| Formula | Symmetry | Case | Functional | Remark | Result |
|---|---|---|---|---|---|
| diffusion of the interstitial O along the Σ5 (310)[001] symmetric tilt grain boundary in θ-CuAl2 | - | - | r2SCAN | not checked against measurements | migration energy barrier in the [001] direction 0.99 eV; migration energy barrier in the [1-30] direction 2.33 eV; lowest-direction migration energy relative to bulk -0.37 eV; migration barrier in the easiest direction minus the bulk's, plus the segregation energy -0.55 eV |
| cubic NiAl intermetallic | No. 221 | Nb diffusion by exchange with a vacancy, on Ni's site, paired with a vacancy of Ni | optB86b-vdW on r2SCAN geometries | not checked against measurements; an upper bound; activation energies built on it missed their lab check | 3D migration barrier 2.50 eV; peak energy of the highest impurity–vacancy exchange step, measured from the most strongly bound impurity–vacancy pair 1.53 eV |
| diffusion of the pair of substitutional Mn and a vacancy on Al sites along the Σ3 (112)[1-10] symmetric tilt grain boundary in CsCl-type IrAl | - | - | r2SCAN | not checked against measurements | migration energy barrier in the [1-10] direction 2.40 eV; migration energy barrier in the [11-1] direction 3.44 eV; lowest-direction migration energy relative to bulk -0.73 eV; migration barrier in the easiest direction minus the bulk's, plus the segregation energy -0.26 eV |
| diffusion of the Co vacancy along the Σ11 (113)[1-10] symmetric tilt grain boundary in fluorite CoSi2 | - | - | RPBE | not checked against measurements | migration energy barrier in the [1-10] direction 1.74 eV |
| diffusion of the pair of substitutional Cu and a vacancy on Ti sites along the Σ17 (410)[001] symmetric tilt grain boundary in rock-salt TiN | - | - | r2SCAN | not checked against measurements | migration energy barrier in the [001] direction 2.84 eV; migration energy barrier in the [1-40] direction 3.48 eV; lowest-direction migration energy relative to bulk -0.06 eV; migration barrier in the easiest direction minus the bulk's, plus the segregation energy -1.59 eV |
| zinc-blende InP | F-43m | Zr migration by the vacancy mechanism, path: the lowest for long-range travel, on In's site, paired with a vacancy of In, charge -2 | PBEsol | - | Em 1.45 eV |
| orthorhombic molybdenum nitride (MoN) | No. 62 | Inᵢ diffusion, axes b < c < a | RPBE on r2SCAN geometries | not checked against measurements; the perfect host can distort, which makes this less sure | diffusion barrier along [010] 3.03 eV; upper bound on the barrier to 3D long-range migration, Em 3.14 eV; formation energy of the highest transition state for In migration, referenced to bulk In 13.46 eV; energy of the true interstitial relative to the lowest-energy configuration, in which it occupies a host site 2.87 eV; Em for the direct interstitial mechanism, solute never residing on a host site 0.60 eV |
| hexagonal Zr | No. 194 | Sb diffusion by exchange with a vacancy, on Zr's site, paired with a vacancy of Zr | PBEsol on r2SCAN geometries | not checked against measurements | in-plane migration barrier, (001) plane 1.07 eV; upper bound on the barrier to 3D long-range migration, Em 1.29 eV; peak energy of the highest impurity–vacancy exchange step, measured from the most strongly bound impurity–vacancy pair 1.07 eV; vacancy–solute binding energy, positive for attraction 0.20 eV |
| TaN | P-62m | Na migration by the vacancy mechanism, on Ta's site, paired with a vacancy of Ta | r2SCAN | not checked against measurements; activation energies built on it missed their lab check | in-plane migration barrier, (001) plane 4.00 eV; upper bound on the barrier to 3D long-range migration, Em 4.45 eV; peak energy of the highest impurity–vacancy exchange step, measured from the most strongly bound impurity–vacancy pair 1.36 eV |
| zinc-blende ZnS | F-43m | He migration by the interstitial mechanism, path: the lowest for long-range travel, charge 0 | HSE06 | not checked against measurements | Em 0.66 eV; activation volume for migration (positive when the barrier increases with pressure) 2.6 Å3; ∂Em/∂ε_biax in the (001) plane, tensile strain positive -10 meV/%; lower limit over orientations of the slope of hopping barrier versus tensile strain, uniaxial loading along [110] -20 meV/%; max. dE_m/dε over orientations (uniaxial stress ∥ [110], tensile ε > 0) 10 meV/% |
| cubic hafnium carbide (HfC) | No. 225 | Mn diffusion by exchange with a vacancy, on Hf's site, paired with a vacancy of Hf | PBEsol on r2SCAN geometries | not checked against measurements; a lower path may be missing; activation energies built on it missed their lab check | 3D migration barrier 4.81 eV; peak energy of the highest impurity–vacancy exchange step, measured from the most strongly bound impurity–vacancy pair 4.45 eV |
| diffusion of the interstitial N along the (103)[010] symmetric tilt grain boundary in C11b WSi2 | - | - | r2SCAN | not checked against measurements | migration energy barrier in the [010] direction 0.79 eV; migration energy barrier in the [-301] direction 2.19 eV; lowest-direction migration energy relative to bulk -0.10 eV; migration barrier in the easiest direction minus the bulk's, plus the segregation energy -1.53 eV |
| cubic tantalum carbide (TaC) | No. 225 | Fe diffusion by exchange with a vacancy, on C's site, paired with a vacancy of C | optB86b-vdW on r2SCAN geometries | not checked against measurements; activation energies built on it missed their lab check | 3D migration barrier 2.36 eV; peak energy of the highest impurity–vacancy exchange step, measured from the most strongly bound impurity–vacancy pair 1.52 eV |
| diffusion of the pair of substitutional W and a vacancy on Al sites along the Σ3 (112)[1-10] symmetric tilt grain boundary in L12 Al3Sc | - | - | r2SCAN | not checked against measurements | migration energy barrier in the [1-10] direction 2.62 eV; migration energy barrier in the [11-1] direction 2.84 eV; lowest-direction migration energy relative to bulk 0.28 eV; migration barrier in the easiest direction minus the bulk's, plus the segregation energy -1.07 eV |
| cubic W | No. 223 | Zr diffusion by exchange with a vacancy, on W's site, paired with a vacancy of W | optB86b-vdW on r2SCAN geometries | not checked against measurements | diffusion barrier along [100] 3.57 eV; upper bound on the barrier to 3D long-range migration, Em 3.79 eV; peak energy of the highest impurity–vacancy exchange step, measured from the most strongly bound impurity–vacancy pair 0.14 eV; vacancy–solute binding energy, positive for attraction 0.69 eV |
| orthorhombic titanium silicide (TiSi₂) | No. 63 | Irᵢ diffusion, axes a < c < b | optB86b-vdW on r2SCAN geometries | not checked against measurements | in-plane migration barrier, (010) plane 3.12 eV; upper bound on the barrier to 3D long-range migration, Em 4.05 eV; formation energy of the highest transition state for Ir migration, referenced to bulk Ir 3.95 eV |
| trigonal tantalum nitride (Ta₂N) | No. 162 | Ca diffusion by exchange with a vacancy, on Ta's site, paired with a vacancy of Ta | optB86b-vdW on r2SCAN geometries | not checked against measurements; activation energies built on it missed their lab check | in-plane migration barrier, (001) plane 3.78 eV; upper bound on the barrier to 3D long-range migration, Em 4.29 eV; peak energy of the highest impurity–vacancy exchange step, measured from the most strongly bound impurity–vacancy pair 2.05 eV |
| diffusion of the pair of substitutional S and a vacancy on Si sites along the Σ5 (310)[001] symmetric tilt grain boundary in fluorite NiSi2 | - | - | RPBE | not checked against measurements; a lower path may exist | migration energy barrier in the [001] direction 1.43 eV; migration energy barrier in the [1-30] direction 1.88 eV; lowest-direction migration energy relative to bulk 0.07 eV; migration barrier in the easiest direction minus the bulk's, plus the segregation energy -0.89 eV |
| trigonal Ni₂Al₃ intermetallic | No. 164 | Cr diffusion by exchange with a vacancy, on Ni's site, paired with a vacancy of Ni | r2SCAN | not checked against measurements; an upper bound; activation energies built on it missed their lab check | in-plane migration barrier, (001) plane 2.62 eV; upper bound on the barrier to 3D long-range migration, Em 2.75 eV; peak energy of the highest impurity–vacancy exchange step, measured from the most strongly bound impurity–vacancy pair 2.10 eV |
| rutile GeO₂ | No. 136 | Arᵢ diffusion, path: the lowest for long-range travel along one line, charge 0 | r2SCAN | not checked against measurements | Em 0.24 eV; activation volume for migration (positive when the barrier increases with pressure) 1.8 Å3; ∂Em/∂ε_biax in the (001) plane, tensile strain positive -45 meV/%; lower limit over orientations of the slope of hopping barrier versus tensile strain, uniaxial loading along [100] -56 meV/%; max. dE_m/dε over orientations (uniaxial stress ∥ [100], tensile ε > 0) 33 meV/% |
| trigonal tungsten carbide (W₂C) | No. 162 | Hf diffusion by exchange with a vacancy, on W's site, paired with a vacancy of W | optB86b-vdW on r2SCAN geometries | not checked against measurements; activation energies built on it missed their lab check | in-plane migration barrier, (001) plane 3.02 eV; upper bound on the barrier to 3D long-range migration, Em 3.21 eV; peak energy of the highest impurity–vacancy exchange step, measured from the most strongly bound impurity–vacancy pair 2.81 eV |
| diffusion of the interstitial C along the coincidence interface of Si-terminated NiSi2(111) with Si-terminated 3C-SiC(111) | - | matched at 9:13 surface cells, rotated by 13.9°, SiC strained by 2.9% and 2.9% | RPBE | the same calculation in r2SCAN missed its lab check; an idealized interface; some host atoms leave their sites in the lowest form | migration energy barrier in the [-101] direction 1.53 eV; migration energy barrier in the [1-21] direction 1.53 eV; lowest-direction migration energy relative to bulk 1.07 eV; migration barrier in the easiest direction minus the bulk's, plus the segregation energy -0.60 eV |
| Ni2Si | Pnma | Ti migration by the vacancy mechanism, on Ni's site, paired with a vacancy of Ni, axes b < a < c | PBEsol on r2SCAN geometries | not checked against measurements; activation energies built on it missed their lab check | diffusion barrier along [010] 1.75 eV; upper-bound migration barrier for diffusion in the (100) plane 1.83 eV; upper bound on the barrier to 3D long-range migration, Em 1.95 eV; peak energy of the highest impurity–vacancy exchange step, measured from the most strongly bound impurity–vacancy pair 1.19 eV |
| hexagonal Ti₃SiC₂ | No. 194 | Rhᵢ diffusion | optB86b-vdW on r2SCAN geometries | not checked against measurements | in-plane migration barrier, (001) plane 0.37 eV; upper bound on the barrier to 3D long-range migration, Em 8.16 eV; formation energy of the highest transition state for Rh migration, referenced to bulk Rh 0.66 eV |